Simulation summary

compound; system; method; remark; lowest-formation-energy charge state with the Fermi level at the valence band edge of amorphous InGaZnO4 [e]; most stable charge state when EF lies at the CBM of a-InGaZnO4 [e]
Si on Ga's site near the interface of amorphous Al2O3 on amorphous InGaZnO4; 0.3 Å into the amorphous InGaZnO4 from interface 2, at a site bonded to 5 O; TASK; "one site in one model; shallow levels aren't counted"; 3; 1